DFT results

| crystal | symmetry | system | functional | remark | result |
|---|---|---|---|---|---|
| diamond cubic Si | Fd-3m | Au on Si's site next to Ge on Si's site, charge +1, spin 1, about Cs symmetry, nucleus: Si with 4 Si at 2.35 to 2.36 Å, 5.94 Å from the atom with the most spin, mean of 4 alike | DD-PBE0 on HSE06 geometries | the ground state is unsure; the isotropic part lacks core polarization | isotropic ²⁹Si hyperfine coupling a -7.97 MHz; axial ²⁹Si hyperfine coupling b (A∥ = a + 2b) -2.25 MHz |
| TiSi | Pnma | Ar trapped at a vacancy of Si, Ar next to 5 Ti and 2 Si, including the vacancy's formation, Ar taken from Ar gas, removed Si referred to the pure element | r2SCAN+rVV10 on rescaled r2SCAN geometries | not checked against measurements | solution energy (without zero-point energy) 7.14 eV; solution energy (with zero-point energy from r2SCAN) 7.18 eV |
| EtSH adsorbed on GaN(10-10), with one F on each top Ga and one H on each top N | - | molecularly adsorbed at 1.01 per nm² | r2SCAN+rVV10 | - | deformation energy of the surface 0.05 eV; deformation energy of the adsorbate 0.02 eV; interaction energy of the deformed adsorbate and surface -0.82 eV; nonlocal dispersion term of the adsorption energy -0.29 eV |
| missing O atom with H added, near the boundary of amorphous ZrO₂ on amorphous Al₂O₃ | - | 0.9 angstroms inside the Al₂O₃ (amorphous) from interface 1 | hybrid DFT (HSE06) | one site in one model; includes a wider rearrangement of the stack; not checked against measurements | binding energy (positive if bound) relative to interstitial H 4.7 Å into the amorphous Al2O3 (Fermi level at the CBM of amorphous ZrO2) -0.14 eV |
| monoclinic HfO2(001) on amorphous SiO2 | - | Hf atom (bonded to 6 O at 1.90 to 2.42 Å; 2.1 Å from the defect's centre; 1.5 Å into the monoclinic HfO2 from the interface) at an O vacancy (charge 0; 3.4 Å into the monoclinic HfO2 from the interface) in a stack | r2SCAN ΔSCF on HSE06 geometries | atoms' shifts narrowly missed their lab check; one small model of the interface; the frozen core made Hf's shifts 21% too large in test molecules | core-level Hf 4f binding-energy shift (relative to the same atom without the defect) -0.84 eV |
| α-aluminum(III) oxide | R3̄c, no. 167 | Ga_Al-Hf_Al pair, most stable geometry for each charge state | DFT (r2SCAN) | not checked against measurements | lowest principal value of the elastic dipole (positive if it expands the crystal) (charge +1, Fermi level at the valence band top) 19.8 eV; middle principal value of the elastic dipole (positive if it expands the crystal) (charge +1, Fermi level at the valence band top) 19.8 eV; highest principal value of the elastic dipole (positive if it expands the crystal) (charge +1, Fermi level at the valence band top) 23.3 eV |
| polar orthorhombic (Pca21) Hf₀.₅Zr₀.₅O₂ | - | biaxially strained (+3%) (101) film, single Hf₁₆Zr₁₆O₆₄ SQS, coherent polarization reversal, O-crossing path through Pbcm (cation planes traversed) | r2SCAN+rVV10 | this method missed its lab check; real films switch at far lower fields | intrinsic coercive field from the path's steepest slope (forward) 18.1 MV/cm; intrinsic coercive field from the path's steepest slope (backward) 18.0 MV/cm |
| otherwise Cl-terminated Ge(001)-(2×1) | - | reaction C2H2(g) → C2H2* (addition to dangling bonds; one C atom bonds to each site) at the two atoms of one dimer (bare Ge and bare Ge), 2.56 nm² simulation cell | transition-state theory on rev-vdW-DF2//r2SCAN+rVV10 | r2SCAN+rVV10 missed its lab check on barriers | log10 of the rate constant of crossing the barrier in s⁻¹ (from the adsorbed state, 300 °C) 9.8; log10 of the rate constant of crossing the barrier in s⁻¹ (from the adsorbed state, 400 °C) 10.1; log10 of the rate constant of crossing the barrier in s⁻¹ (from the adsorbed state, 500 °C) 10.4 |
| HfO2 | Pca21 | W on Hf's site, charge -3, spin 1/2, about C1 symmetry, nucleus: O with 1 W at 2.03 Å and 3 Hf at 2.04 to 2.86 Å, 2.03 Å from the atom with the most spin | r2SCAN on HSE06 geometries | the electron may be partly the host's own; the sign means little, as η is near 1 | quadrupole coupling eQVzz/h of ¹⁷O -2.73 MHz |
| SiO₂ α-quartz (0001) with 9.7 geminal Si–OH per nm², following replacement of 6.3 OH per nm² with Cl | - | one impact of a neutral 25 eV Ar atom, normal incidence, impact parameter 1.52 Å to Cl (0.7 Å above the top) and 1.33 Å to O (2.2 Å below the top), slab at 0 K, at the instant of peak force on the projectile | PBEsol on r2SCAN geometries | not checked against measurements; one trajectory, not a mean | potential energy (relative to the slab at rest and the projectile far away) 9.53 eV |
| HfO₂ in the orthorhombic Pbcn structure with 6.25% Ba and 6.25% W substitution on the cation sublattice | - | stress-free, Hf₂₈Ba₂W₂O₆₄ SQS supercell, one configuration | DFT (r2SCAN) | not checked against measurements | energy relative to the polar Pca21 phase -25.4 meV per formula unit |
| β-gallium sesquioxide | C2/m, no. 12 | point defect Re_Ga, 4-coordinate Ga site, mean Ga–O bond length 1.84 Å, spin-only moments 0 μB (charge +4) and 1 μB (charge +3), charge +3 in a higher-lying local minimum | DD-r2SCAN | - | mass-weighted displacement ΔQ between the charge states (+4/+3) 9.41 amu^½ Å; largest displacement of an atom between the charge states (+4/+3) 0.63 Å |
| surface-bound CH₃CH(CH₂)CH₃ on aluminum-terminated Ni₂Al₃(101̄1) | - | - | RPBE//rev-vdW-DF2 | the same calculation in rev-vdW-DF2 missed its lab check | formation energy (against CH4(g) and H2(g)) 2.69 eV |
| zinc blende Zn₀.₆₇Mg₀.₃₃O doped with In on 4.17% of cation sites, charge-compensated by cation vacancies on 2.08% of cation sites | - | stress-free, Zn₂₉Mg₁₆In₂O₄₈ SQS supercell, one configuration | r2SCAN+rVV10 | - | mean Bader charge of Zn 1.27 e; mean Bader charge of Mg 1.73 e; mean Bader charge of In 1.81 e; mean Bader charge of O -1.42 e |
| magnesium monoxide | - | point defect Fe_Mg, charge -1, spin 3/2, about D2h symmetry, nucleus: O with 5 Mg at 2.00 to 2.08 Å and 1 Fe at 2.23 Å, 2.23 Å from the atom with the most spin, mean of 4 alike | hybrid DFT (HSE06) | the sign means little, as η is near 1 | quadrupole coupling eQVzz/h of ¹⁷O -0.29 MHz; field-gradient asymmetry η 0.97 |
| gas-phase reaction RuF₅ + CH₃OH → Ru(CH₃O)F₄ + HF | - | - | ωB97X-D3(BJ) | - | Ru-F distance (reacting bond in the first reactant) 1.83 Å; Ru-F Mayer bond order (reacting bond in the first reactant) 0.89; Hirshfeld charge on the Ru in the first reactant 1.02 e; H-O distance (reacting bond in the second reactant) 0.96 Å; H-O Mayer bond order (reacting bond in the second reactant) 0.98 |
| Ru(0001)-(1×1)-H with H in all fcc hollows | - | C atom (in a molecule with no bond to the surface; bonded to 3 H and Si; one of 3 alike) of intact adsorbed SiMe3(NMe2), adsorption density 0.99 nm⁻² | r2SCAN on r2SCAN+rVV10 geometries | - | Bader charge of C (ground state) -0.77 e |
| interstitial chlorine in amorphous indium gallium oxide (In:Ga = 1:5) | - | site average, E_F at the conduction-band edge, referenced to ½Cl₂ | HISS | a learned potential made the glass; not checked against measurements | formation energy (charge -1) -1.43 eV |
| reaction MoCp2Cl2* → Mo(cyclo[CCHCHCHCH])CpCl2* + H* on Mo(110) precovered with 14.3 Zn per nm² | - | periodic surface cell of 1.75 square nanometres | harmonic transition-state theory on optB88-vdW//rev-vdW-DF2 | the same calculation in rev-vdW-DF2 missed its lab check on clean surfaces' barriers; the barrier may be too high, as the path starts above the reactants' lowest state; may be too fast, as any rise to the separated fragments isn't counted | log10 of the forward rate constant in s⁻¹ (200 °C) 1.4; log10 of the forward rate constant in s⁻¹ (300 °C) 3.3; log10 of the forward rate constant in s⁻¹ (400 °C) 4.7; log10 of the reaction probability per collision from the gas (300 °C) -2.2 |
| reaction Co(iPr-amd)2* → Co(CH3CH(CH3)NC(CH3)NC(CH3)CH3)(iPr-amd)* + H* on Co/Si-terminated CoSi(100) precovered with 2.6 CH3 per nm² | - | 1.56 nm² cell, iPr-amd: N,N'-diisopropylacetamidinate | harmonic transition-state theory on optB88-vdW//rev-vdW-DF2 | the same calculation in rev-vdW-DF2 missed its lab check on clean surfaces' barriers; a bond is so stretched that an adsorbate may be little more than its pieces; the barrier may be far too high, as the path may not begin at the reactant's lowest pose; may be too fast, as any rise to the separated fragments isn't counted | log10 of the forward rate constant in s⁻¹ (200 °C) 5.0; log10 of the forward rate constant in s⁻¹ (300 °C) 6.6; log10 of the forward rate constant in s⁻¹ (400 °C) 7.7 |
| rs-ZnS with 25 cation% Mg | - | stress-free, Zn₃₆Mg₁₂S₄₈ SQS supercell, one configuration | r2SCAN+rVV10 | - | volume per cation site 32.88 Å³ |
| one O atom on free-standing monolayer 1H-WSe2 with one Se vacancy in the upper face | - | - | RPBE-D3(0) on r2SCAN+rVV10 geometries | r2SCAN+rVV10 missed the one such barrier measured; a lower site may be missing; the highest hop lies on one face, not in the crossing; partly strain, at r2SCAN+rVV10's lattice constant | barrier to pass through the sheet from where it lands (from above) 5.96 eV; barrier to pass through the sheet from where it lands (from below) 1.37 eV |
| Al4Sb3As | P-43m | Ba on Al's site, an ordered alloy | r2SCAN+rVV10 with HSE06 band edges | this method missed its lab check | highest stable charge 1 e; lowest stable charge -1 e |
| Mn on the Sc site at the Σ11 (113)[11̄0] symmetric tilt grain boundary in L1_2 Al₃Sc | - | area per solute atom of 1.11 nm² | DFT (r2SCAN) | not checked against measurements | segregation energy from a substitutional site in bulk Al3Sc (negative if bound) (most stable site) -0.65 eV |